Simulation summary

* monoclinic Ga₂O₃, B at the Ga position (B_Ga), tetrahedral Ga site, neutral, B relaxed off the site, 1e20 defects/cm³, 300 K, relaxation-time approximation: PBEsol (partly with r²SCAN force constants) + T-matrix and Boltzmann transport (remark: the same calculation in r2SCAN missed its lab check) frequency below which phonons carry 50% of the heat 2.0 THz, phonon mean free path at 50% cumulative thermal conductivity 71 nm
* WO₂Br* on W(110): detailed balance with unit sticking on RPBE//rev-vdW-DF2 (remark: the same calculation in rev-vdW-DF2 missed its lab check on binding energies) base-10 logarithm of the desorption rate constant in s⁻¹ at 200 °C -22.4, base-10 logarithm of the desorption rate constant in s⁻¹ at 300 °C -15.2, base-10 logarithm of the desorption rate constant in s⁻¹ at 400 °C -10.2
* ferroelectric t-BaTiO₃(001) (P4mm) between (001)-oriented aluminum plates with no voltage across them, 17 cation planes thick, ending in TiO2, fcc Al strained to fit the film, abrupt single-domain model: PBEsol with a finer k-mesh on r²SCAN+rVV10 geometries (remark: the same calculation in r2SCAN+rVV10 missed its lab check; carriers spilled into the film in r2SCAN+rVV10, so barriers and fields reflect a pinned band edge, not the interface; includes any change in the interface's bonding) ΔφBn on switching P from pointing toward the electrode to pointing away from it 0.02 eV
* unsupported (110) nanosheet of 10 cation layers taken from cubic rock-salt MgO (Fm-3m), 2 × (NH in place of O) per 50 Å² on each face, 2×2 supercell: r²SCAN+rVV10 (remark: not checked against measurements; sensitive to the arrangement of H) mean cation q_Bader (cation layer 7 from the higher-E_vac face) 1.67 e, mean cation q_Bader (cation layer 8 from the higher-E_vac face) 1.67 e, mean cation q_Bader (cation layer 9 from the higher-E_vac face) 1.66 e, mean cation q_Bader (cation layer 10 from the higher-E_vac face) 1.63 e
* Si-H bond cleavage in SiH(SiH₃)₂-H (Si cluster model) by aqueous HF, 3 added explicit waters, c(etchant) = 1 mol/L, along the associative path: PBE0-D3(BJ)/SMD//B3LYP-D4 (remark: this method missed its lab check; the change with temperature is unreliable) log10 of the per-bond transition state theory rate in s⁻¹ at 80 °C in 1 M etchant -0.9
* clean GaAs(001) β2(2×4), reaction As4(g) → As4* (adsorption of a growth species), 2.55 nm² surface cell: ωB97M-V//r²SCAN+rVV10 (remark: not checked against measurements) adsorption energy E_ads (negative if bound) -0.85 eV
* polar orthorhombic (Pca21) HfO2 with Zr on 25% of the cation sites, with the dopants filling adjacent cation planes in turn, normal to the polar phase's b axis, stress-free, Hf24Zr8O64 cell, uniform polarization reversal with the polar and spacer layers swapping roles: LDA (remark: the same calculation in r2SCAN+rVV10 missed its lab check; another path to the same state is lower; real films switch at far lower fields) theoretical intrinsic coercivity from the steepest slope of the polarization-reversal path, forward 22.6 MV/cm, theoretical intrinsic coercivity from the steepest slope of the polarization-reversal path, backward 22.7 MV/cm
* Si₃₆N₂₂C₂₈H₅₄ model of a-SiCN:H at 39 at% H, reaction Si-CH3 + H2 → Si-H + CH4 of one molecule with one Si-CH3 bond, molecule in place before attack on Si with 2 N and 2 C ligands, at one bond of length 1.87 Å selected for a low TS, leaving C attached to 3 H and 1 Si at 109°, 110° and 114° relative to the bond: r²SCAN+rVV10 (remark: the glass is a bond-switching model) Bader atomic charge Q of the attacked silicon centre 2.90 e, atoms-in-molecules (AIM) net charge of the leaving carbon -0.70 e, q_Bader(attacking H of the molecule) 0.00 e, QTAIM charge of the transferred H atom -0.01 e
* Sc-doped ZnO (P63mc, 6.25% of Zn sites substituted, 2.6×10²¹ cm⁻³), without spin-orbit coupling, periodic arrangement of neutral dopant atoms, undoped bulk r2SCAN cell dimensions: LAK on r²SCAN geometries (remark: not checked against measurements) electron–dopant scattering potential (rms matrix element × cell volume) for states 0.60 Å⁻¹ apart and 1.05 eV from the band edge 16 eV Å³
* low-density amorphous structure of InGaZnO₄ at 5.24 grams per cubic centimetre, O atom (bonded to 3 Ga; 3.87 Å from the defect) at an O vacancy (charge 0; the missing O was bonded to 2 In and 1 Ga; nearest metals In at 1.7 Å, In at 1.8 Å, Ga at 2.2 Å, Ga at 2.9 Å and In at 3.4 Å): HSE06 on r²SCAN geometries (remark: such values missed their lab check; a learned potential made the glass) ¹⁷O quadrupole coupling constant (C_Q) 4.99 MHz
* reaction Ir(hfac)* → Ir* + hfac* on Ir(211), hfac: hexafluoroacetylacetonate: RPBE//rev-vdW-DF2 (remark: the barrier may be too low, as DFT didn't follow the whole path) barrier height from the adsorbed reactant to the transition state 0.69 eV
* SiO₂ (amorphous, dried, strained exposed Si, 1.4 free OH/nm²), reaction SnCl4 → SnCl3* + Cl* (opening one of the surface's Si-O bonds), 1.45 nm² supercell: rev-vdW-DF2//r²SCAN+rVV10 (remark: not checked against measurements; one patch of a glass that a learned potential made; the slab has a lower form) energy change of reaction from isolated reactants to adsorbed products -2.14 eV
* Ge(100)-2×1 covered by SH and H (one each per dimer), same-side SH arrangement along the dimer row, reaction S-H* + Hf(NMe2)4 → S-Hf(NMe2)3* + HNMe2 (first ligand exchange), 1.28 nm² surface cell: r²SCAN+rVV10 (remark: the reference surface relaxed to a lower form) d(H–N) at the TS (bond formed) 1.61 Å, d(Hf–S) at the TS (bond formed) 4.17 Å, TS bond length of the S–H bond that is cleaved 1.48 Å, TS bond length of the Hf–N bond that is cleaved 2.10 Å, lower bound on ν‡ (imaginary mode, absolute value) 218 1/cm
* Ta(NH₂)(HI)I₂/ε-TaN(101̄1) (N-terminated surface): r²SCAN+rVV10//rev-vdW-DF2 (remark: the same calculation in rev-vdW-DF2 missed its lab check; some starts fell apart, so it may be short-lived) energy of formation from Ta(s), HI(g), NH₃(g) and H₂(g) -6.36 eV
* dissociative electron attachment to gas-phase GeH(GeH₃) forming GeH₃⁻ and GeH: r²SCAN-D4//ωB97X-D3(BJ) (remark: not checked against measurements) thermochemical threshold at 0 K 0.69 eV
* H-covered 4H-SiC(0001) surface with steps one bilayer high, reaction NH2(g) + H* → NH3(g) (abstraction by a radical) at a surface C atom at a step's edge, 2.62 nm² surface cell: ωB97M-V//r²SCAN+rVV10 (remark: not checked against measurements) ΔE_ads before reaction (negative if bound) -0.24 eV, energy change on going from the separated reactants to the separated products -0.31 eV, E(adsorbed products) − E(separated reactants), before desorption -0.58 eV, desorption energy E_des (gaseous product) 0.27 eV
* transition state 2 of the aqueous-phase Ga(OH)₂(H₂O)-PH₂ + HF reaction (Ga–P scission, cluster model of GaP), 3 further explicit waters, etchant at 1 mol/L, a path on which the metal first binds the new group; at this point: H transfer: B3LYP-D4/C-PCM Ga–P(leaving group) distance 2.361 Å, imaginary frequency magnitude 1114 1/cm
* RuH(PF₃)* → Ru(PF₃)* + H* step on ruthenium/silicon-terminated CsCl-type RuSi(110): harmonic transition-state theory on RPBE//rev-vdW-DF2 log10 of the forward rate constant in s⁻¹ at 200 °C 7.1, log10 of the forward rate constant in s⁻¹ at 300 °C 8.2, log10 of the forward rate constant in s⁻¹ at 400 °C 9.0, log10 of the backward rate constant in site⁻¹ s⁻¹ at 300 °C and unit coverages 11.7
* amorphous InGaZnO_x (In/Ga/Zn molar ratio 1/1/4), Ga atom (bonded to 4 O; 3.91 Å from the defect) at interstitial H (charge -1; as a hydroxyl; nearest metals Zn at 2.4 Å, Zn at 2.6 Å, Zn at 2.6 Å, Ga at 2.7 Å and In at 2.7 Å): r²SCAN (remark: such values missed their lab check; a learned potential made the glass; the structure isn't a minimum in HSE06; it may ionize in a larger cell; metals trap two of the electrons, and in HSE06 such forms are almost never as stable as charge +1; the sign means little, as η is near 1) nuclear quadrupole coupling constant C_Q of ⁷¹Ga 10.1 MHz, η (EFG) 0.94
* dissociation of H from adsorbed SiHOC(CH₃)(CHC(CH₃)(O)), leaving SiOC(CH₃)(CHC(CH₃)(O))* with H* also adsorbed, on the Si-terminated (111) facet of CoSi₂: RPBE//rev-vdW-DF2 (remark: not checked against measurements) ΔE_rxn (species adsorbed separately) -0.45 eV
* gaseous RuHF5: PBE0-D3(BJ) (remark: a species has a lower, rearranged form) open-shell broken-symmetry singlet energy relative to the triplet 29.6 kJ mol⁻¹
* gaseous IrO2H⁺, doublet, cation of: hydridodioxoiridium: ωB97X-D3(BJ) Hirshfeld charge q(Ir) 0.96 e, Hirshfeld atomic charge of each O -0.04 e, Hirshfeld charge q(H) 0.12 e, integrated spin density on the Ir atom (Hirshfeld partitioning) 0.68, Hirshfeld spin on each O 0.15, integrated spin density on the H atom (Hirshfeld partitioning) 0.02
* the reaction RuCp2* + O* → Ru(cyclo[CCHCHCHCH])(Cp)* + OH* on Ru(10-11): harmonic transition-state theory on optB88-vdW//rev-vdW-DF2 (remark: the same calculation in rev-vdW-DF2 missed its lab check on barriers) log10 of the site-normalized forward rate constant in s⁻¹ at unit coverages, 200 °C 2.4, log10 of the site-normalized forward rate constant in s⁻¹ at unit coverages, 300 °C 4.2, log10 of the site-normalized forward rate constant in s⁻¹ at unit coverages, 400 °C 5.5, log10 of the backward rate constant in site⁻¹ s⁻¹ at 300 °C and unit coverages -16.7
* LiIrGa2 (Fm-3m), (110) top surface, current along [1-10], single crystal with fully diffuse surfaces: r²SCAN + a Boltzmann size-effect model (remark: not checked against measurements; its bulk resistivity comes from a calculation that missed its lab check) ρ(295 K) of a square wire, w = h = 5 nm 33.7 micro-ohm cm, ρ(295 K) of a square wire, w = h = 10 nm 25.3 micro-ohm cm, ρ(295 K) of a square wire, w = h = 20 nm 21.2 micro-ohm cm